CaAl5P3 (P21/m) was studied in r²SCAN, where its crystal density equals 2.43 g/cm3, its energy relative to the most stable decomposition products equals 64 meV per atom, its E_coh equals 3.97 eV atom⁻¹ and its N(E_F) equals 0.13 per eV per atom.
lithium iron(III) oxide (LiFeO2) (P41212) was studied in r2SCAN+U, where its crystal density equals 3.42 g/cm3. Measurements on LiFeO2 (cubic, Fm-3m) find a density of 4.368 g/cm³ (single crystal).
B1 Mn4 (Pm-3m) was studied in r²SCAN, where its crystal density equals 5.84 g/cm3, its energy relative to the most stable decomposition products equals 156 meV per atom, its E_coh equals 3.85 eV atom⁻¹ and its N(E_F) equals 0.41 per eV per atom. As measured, B1 Mn4 (orthorhombic, Fddd) has a density of 6.87 g/cm³ (theoretical density from lattice).
Ni2 Pd4 Y1 (Cmmm) was studied in GGA-PBEsol, where its crystal density equals 10.23 g/cm3, its energy relative to the most stable decomposition products equals 48 meV per atom and its N(E_F) equals 0.72 per eV per atom.
Within r2SCAN+rVV10, Co2 In1 Ir2 Na1 S8 (P-1) is found to have a crystal density of 5.80 g/cm3 and an E_coh of 4.36 eV atom⁻¹.
Mg3 Mo1 (P-3m1) was studied in r²SCAN, where its crystal density equals 3.67 g/cm3, its energy relative to the most stable decomposition products equals 288 meV per atom, its E_coh equals 2.40 eV atom⁻¹ and its N(E_F) equals 0.42 per eV per atom.
Within r²SCAN, Al1 F2 Mg1 O4 P1 (Pna21) is found to have a crystal density of 3.45 g/cm3, an energy relative to the most stable decomposition products of 29 meV per atom and an E_coh of 5.57 eV atom⁻¹.
Within r²SCAN, N1 Rb1 (P4/nmm) is found to have a crystal density of 2.25 g/cm3, an energy relative to the most stable decomposition products of 16 meV per atom, an E_coh of 2.89 eV atom⁻¹ and a N(E_F) of 0.41 per eV per atom.
Al2 B1 N3 (Cmc21) was studied in r²SCAN, where its crystal density equals 3.39 g/cm3, its energy relative to the most stable decomposition products equals 192 meV per atom and its E_coh equals 5.98 eV atom⁻¹.
silver selenide (Ag2Se) (Pnma) was studied in r2SCAN+rVV10, where its crystal density equals 8.48 g/cm3, its E_coh equals 3.12 eV atom⁻¹ and its N(E_F) equals 0.081 per eV per atom. In the lab, Ag2Se (P212121) shows a density of 8 g/cm³ and a cohesive energy of 2.91 eV per atom (heats of formation).
Within r2SCAN+D4, Ge1 Pt1 Zr1 (Pnma) is found to have a crystal density of 11.68 g/cm3 and a N(E_F) of 0.07 per eV per atom.
Co2 In1 Zr2 (P4/mbm) was studied in r²SCAN, where its crystal density equals 7.91 g/cm3, its energy relative to the most stable decomposition products equals 1 meV per atom, its E_coh equals 4.99 eV atom⁻¹ and its N(E_F) equals 0.74 per eV per atom.
Ag2 Br4 Hg1 Zn1 (I-42m) was studied in r²SCAN, where its crystal density equals 5.45 g/cm3, its energy relative to the most stable decomposition products equals 114 meV per atom and its E_coh equals 2.14 eV atom⁻¹.
Within r²SCAN, Ba3HfSe5 (P-1) is found to have a crystal density of 5.51 g/cm3, an energy relative to the most stable decomposition products of 63 meV per atom and an E_coh of 4.87 eV atom⁻¹.
Within r2SCAN+rVV10, Hf1 Ni1 S3 (R-3m) is found to have a crystal density of 5.61 g/cm3, an energy relative to the most stable decomposition products of 47 meV per atom, an E_coh of 5.40 eV atom⁻¹ and a N(E_F) of 0.34 per eV per atom.
O4 Ru3 (P-1) was studied in r²SCAN, where its crystal density equals 8.02 g/cm3, its E_coh equals 5.28 eV atom⁻¹ and its N(E_F) equals 0.48 per eV per atom.
Mn2Ni3Si3 (Pm) was studied in r²SCAN, where its crystal density equals 6.42 g/cm3, its energy relative to the most stable decomposition products equals 104 meV per atom, its E_coh equals 4.71 eV atom⁻¹ and its N(E_F) equals 0.48 per eV per atom.
Within r²SCAN, Al1 Bi1 Mo2 Nb4 (Pmmm) is found to have a crystal density of 9.43 g/cm3, an energy relative to the most stable decomposition products of 106 meV per atom, an E_coh of 5.45 eV atom⁻¹ and a N(E_F) of 0.40 per eV per atom.
Hf1 O5 Ti2 (C2/c) was studied in r2SCAN+U, where its crystal density equals 6.23 g/cm3 and its energy relative to the most stable decomposition products equals 41 meV per atom.
Within r²SCAN, Hg2 Rb3 (Immm) is found to have a crystal density of 4.48 g/cm3, an energy relative to the most stable decomposition products of 21 meV per atom, an E_coh of 0.81 eV atom⁻¹ and a N(E_F) of 0.68 per eV per atom.
platinum carbide (PtC) (R-3m) was studied in r2SCAN+rVV10, where its crystal density equals 16.05 g/cm3, its energy relative to the most stable decomposition products equals 284 meV per atom, its E_coh equals 6.63 eV atom⁻¹ and its N(E_F) equals 0.27 per eV per atom.
Within r2SCAN+rVV10, Ag2 Cu1 O4 Sb1 (P1) is found to have a crystal density of 7.36 g/cm3, an energy relative to the most stable decomposition products of 49 meV per atom, an E_coh of 3.98 eV atom⁻¹ and a N(E_F) of 0.16 per eV per atom.
BiVO4 (P21/c) was studied in r²SCAN, where its crystal density equals 5.84 g/cm3, its energy relative to the most stable decomposition products equals 51 meV per atom and its E_coh equals 5.12 eV atom⁻¹. Measurements on BiVO4 (pucherite, Pbcn) find a density of 6.69 g/cm³.
Within r²SCAN, N2 S1 Se2 Y4 (C2/m) is found to have a crystal density of 4.75 g/cm3, an energy relative to the most stable decomposition products of -13 meV per atom and an E_coh of 5.95 eV atom⁻¹.